Simulation summary

PBEsol gives a neutral missing arsenic atom in zinc-blende aluminum arsenide [F4̄3m] (32 atoms per supercell) (remark: doubtful) a net spin magnetic moment per cell of 0.335 Bohr magnetons and a largest atomic spin magnetic moment of 0.016 Bohr magnetons.

r²SCAN predicts that gallium replacing manganese in wolframite-type manganese molybdate [P2/c] (1-in-4 replacement) (remark: not the ground state) has a net spin magnetic moment per cell of 16 Bohr magnetons and a largest atomic spin magnetic moment of 4.263 Bohr magnetons.

PBEsol gives a neutral missing zinc atom in spinel zinc manganite (28 atoms per supercell) (remark: not the ground state) a net spin magnetic moment per cell of 26 Bohr magnetons and a largest atomic spin magnetic moment of 3.131 Bohr magnetons.

r²SCAN gives a neutral missing lithium atom (6-fold site) in Li₂MnV₃O₈ [R3] (28 atoms per supercell) a net spin magnetic moment per cell of 15 Bohr magnetons and a largest atomic spin magnetic moment of 4.235 Bohr magnetons.

PBE predicts that a neutral missing silicon atom (site 2 of 13) in GeSi₁₃ [R3m] (42 atoms per supercell) (remark: doubtful) has a net spin magnetic moment per cell of 0.115 Bohr magnetons and a largest atomic spin magnetic moment of 0.012 Bohr magnetons.

r²SCAN gives Hg substituting for In (site 2 of 2) in In5GaN6 [P31m] (1 in 15) (remark: doubtful: the moment doesn't fit the electron count, so bands are partly filled on this k-mesh) a net spin magnetic moment per cell of 0.778 Bohr magnetons and a largest atomic spin magnetic moment of 0.097 Bohr magnetons.

PBEsol predicts that a neutral S vacancy in Mn2SSe [R-3m] (28-atom cell) has a net spin magnetic moment per cell of 0.000 Bohr magnetons and a largest atomic spin magnetic moment of 3.927 Bohr magnetons.

LDA predicts that Bi substituting for W (site 3 of 3) in W3MoSSe7 [P3m1] (1 in 9) (remark: doubtful) has a net spin magnetic moment per cell of 0.003 Bohr magnetons and a largest atomic spin magnetic moment of 0.000 Bohr magnetons.

r²SCAN predicts that a neutral missing tin atom (site 2 of 2) in Sn₃GeO₈ [Immm] (24 atoms per supercell) has a net spin magnetic moment per cell of 4 Bohr magnetons and a largest atomic spin magnetic moment of 0.566 Bohr magnetons.

PBE+D3(BJ) predicts that indium replacing silicon (site 2 of 2) in silicon carbide (SiC) [Cmc2₁] (biaxial ε∥ = +2% on (112̄0), 25% In) (remark: doubtful) has a net spin magnetic moment per cell of 0.206 Bohr magnetons and a largest atomic spin magnetic moment of 0.171 Bohr magnetons.

PBEsol gives a neutral native oxygen interstitial in calcite-type ferric borate (40 atoms per supercell) a net spin magnetic moment per cell of 0.000 Bohr magnetons and a largest atomic spin magnetic moment of 3.594 Bohr magnetons.

PBE predicts that a neutral missing gallium atom in Ga₂AlN₃ [Imm2] (30 atoms per supercell) has a net spin magnetic moment per cell of 3 Bohr magnetons and a largest atomic spin magnetic moment of 0.708 Bohr magnetons.